Calculated properties

Calculations on a Sr0.5Pb0.5Sn0.5Ti0.5O3/KTaO3 heterostructure grown on KTaO3(001) with a dielectric-dependent hybrid + SOC yield a hole barrier from the first layer into the second of 0.846 eV, a calculated first layer's gap of 3.815 eV and a calculated second layer's gap of 3.775 eV. Calculations on a Hg0.375Zn0.625S/AlAs0.6875P0.3125 heterostructure grown on GaAs(110) with HSE06 + SOC yield a hole barrier from the first layer into the second of -0.543 eV, a calculated first layer's gap of 1.797 eV and a calculated second layer's gap of 1.983 eV. With HSE06 + SOC, we obtain for an Al0.125Ga0.875N/Al0.625Ga0.375N heterostructure grown on GaN(0001) (remark: this method failed a lab check: barrier for holes) a hole barrier from the first layer into the second of 0.250 eV. With HSE06 + SOC, we obtain for an Al0.25Ga0.75N/AlN heterostructure grown on AlN(0001) (remark: this method failed a lab check: barrier for holes) a hole barrier from the first layer into the second of 0.642 eV. With a dielectric-dependent hybrid + SOC, we obtain for PbZr0.25Sn0.75O3/PbSnO3 on PbZr0.25Sn0.75O3(001) a hole barrier from the first layer into the second of 0.026 eV, a calculated first layer's gap of 3.789 eV and a calculated second layer's gap of 3.037 eV. Calculations on a KTa0.25Nb0.75O3/LaGaO3 heterostructure grown on KTa0.25Nb0.75O3(001) with a dielectric-dependent hybrid + SOC yield a hole barrier from the first layer into the second of 0.114 eV, a calculated first layer's gap of 3.019 eV and a calculated second layer's gap of 5.449 eV. Calculations on a LaAlO3/YAl0.5Ga0.5O3 heterostructure grown on LaAlO3(001) with a dielectric-dependent hybrid + SOC yield a hole barrier from the first layer into the second of 0.263 eV, a calculated first layer's gap of 5.680 eV and a calculated second layer's gap of 7.500 eV. Calculations on LaScO3/BiLu0.75Y0.25O3 on LaScO3(001) with a dielectric-dependent hybrid + SOC yield a hole barrier from the first layer into the second of -1.072 eV, a calculated first layer's gap of 6.168 eV and a calculated second layer's gap of 3.561 eV.